{"formula": "trimethylsilylated α-cristobalite SiO₂(101) (2.4 OSiMe3/nm², 2.4 OH/nm²)", "case": "O atom (in a molecule with no bond to the surface; bonded to H and C; accepting an H bond from O, donating an H bond to O) of intact adsorbed BuOH, coverage = 0.61/nm2", "xc": "HSE06 ΔSCF on r²SCAN+rVV10 geometries", "remark": "its lab check passed, but had no case like this; one of several forms of this termination", "core-level O 1s binding energy (from the vacuum level of the adsorbate-free surface, calibrated to one measured line) [eV]": 537.44, "core-level O 1s binding-energy shift (relative to the substrate's own line) [eV]": 0.21}
{"formula": "fluorinated m-HfO₂(1̄11) slab with 18.3 F atoms per nm² of surface", "case": "O atom (bonded to H and O) of intact adsorbed H2O2, coverage = 0.76/nm2", "xc": "PBEsol ΔSCF on r²SCAN+rVV10 geometries", "remark": "its lab check passed, but had no case like this; the surface is metastable, as it has a lower form; a bond of the surface opens; less sure, as electrons probably drifted into a level that the hole pulls down", "core-level O 1s binding energy (from the vacuum level of the adsorbate-free surface, calibrated to one measured line) [eV]": 541.37, "core-level O 1s binding-energy shift (relative to the substrate's own line) [eV]": 3.54}